| formula | system | theory | remark | Si–C distance for the scissile bond (attacked to departing atom) [Å] | distance between the attacked Si and the attacking H of the molecule [Å] | interatomic distance between the reacting molecule's attacking H and the migrating H [Å] | d(C_leaving–H_transferred) [Å] |
|---|---|---|---|---|---|---|---|
| Si36N22C28H54 model of a-SiCN:H at 39 at% H | reaction Si-C + H2 → Si-H + H-C of one molecule with one Si-C bond, at one 1.92 Å bond picked as typical, with the attacked Si bonded to 2 N and 2 C, and the leaving C to 4 Si at angles of 98°, 106° and 108° to the bond, in the product | r²SCAN+rVV10 | the glass is a bond-switching model | 3.22 | 1.44 | 3.13 | 1.11 |
| porous carbon-doped oxide (SiCOH) with a methyl-to-silicon ratio of 2:3 (Si27C18O45H54 supercell) | reaction Si-CH3 + H2 → Si-H + CH4 of one molecule with one Si-CH3 bond, at one 1.83 Å bond picked for a low product, with the attacked Si bonded to 3 O and 1 C, and the leaving C to 3 H and 1 Si at angles of 110°, 110° and 111° to the bond, with the molecule beside it, before it reacts | r²SCAN+rVV10 | the glass is a bond-switching model | 1.83 | 3.86 | 0.74 | 4.09 |